[r2SCAN-L] TiAlTa2C4 (P2/m), neutral Ta vacancy (site 2 of 2), 32-atom cell, from the pure elements (remark: doubtful: it includes the strain energy of another functional's geometry): formation energy = 6.38 eV
[DFT (PBEsol)] K2NaTiOF5 (I4mm), neutral Na-on-K antisite, 30-atom cell, from the pure elements: formation energy = 0.70 eV
[r2SCAN meta-GGA] Hf6NbC4N3 (Cm), neutral N-on-C antisite defect (N_C) (site 1 of 4), 42-atom cell, from the pure elements (remark: doubtful: it includes the strain energy of another functional's geometry): formation energy = -1.94 eV
[PET-OMAD-S (machine-learned potential)] RhCu2Zn5 (C2/m), neutral Rh-on-Zn antisite defect (Rh_Zn) (next to 4 Cu, 2 Rh and 6 Zn), 32-atom cell, from the pure elements: formation energy = -0.06 eV
[SCAN+rVV10] Ga4NP2As (Pm), neutral As-on-P antisite defect (As_P) (site 2 of 2), 32-atom cell, from the pure elements (remark: doubtful: it includes the strain energy of another functional's geometry): formation energy = 0.29 eV
[DFT (PBEsol)] TiTaNbRu3 (P4mm), neutral Ta-on-Ru antisite (next to 4 Nb, 5 Ru and 4 Ta), 24-atom cell, from the pure elements: formation energy = 0.38 eV
[r2SCAN+D3(BJ)-ATM] CsH4AlO2F4 (C2/c), neutral F vacancy (V_F) (site 1 of 2), 24-atom cell, from the pure elements (remark: doubtful: a label or description may not fit the structure that was computed): formation energy = 6.86 eV
[r2SCAN meta-GGA] La3Ag3In (P-1), neutral B interstitial defect (B_i), 28-atom cell, from the pure elements: formation energy = 0.50 eV
[MACE-MPA-0 (machine-learned potential)] Mo3ReS4Se4 (Imm2), neutral Re self-interstitial (Re_i), 24-atom cell, from the pure elements (remark: doubtful: it includes the strain energy of another functional's geometry): formation energy = 4.10 eV
[MACE-MPA-0 (machine-learned potential)] Au4AgCu2 (Pbam), neutral Au vacancy (V_Au) (11-fold site), 28-atom cell, from the pure elements: formation energy = 0.95 eV
[r2SCAN meta-GGA] Mg2Cd3ZnTe6 (Cm), neutral Mg vacancy (site 2 of 2), 36-atom cell, from the pure elements: formation energy = 4.08 eV
[rVV10] CrS2 (chromium disulfide) (R3m), neutral O interstitial defect (O_i), 48-atom cell, S-rich: formation energy = -0.49 eV
[r2SCAN-L] ZrPd6Bi (P4/mmm), neutral Pd-on-Bi antisite, 32-atom cell, from the pure elements (remark: doubtful: it includes the strain energy of another functional's geometry): formation energy = -0.23 eV
[optB88-vdW] Pb2TiSnO6 (R3), neutral Pb vacancy (V_Pb) (site 1 of 2), 30-atom cell, from the pure elements (remark: doubtful: it includes the strain energy of another functional's geometry): formation energy = 4.91 eV
[r2SCAN meta-GGA] IrPdCuGa (F-43m), neutral Pd vacancy, 32-atom cell, from the pure elements: formation energy = 1.24 eV
[PET-OMat-S+D3(BJ) (machine-learned potential)] Ta2Nb4As3P3 (C2), neutral P-on-As antisite defect (P_As) (next to 4 Nb and 2 Ta), 36-atom cell, from the pure elements: formation energy = -0.71 eV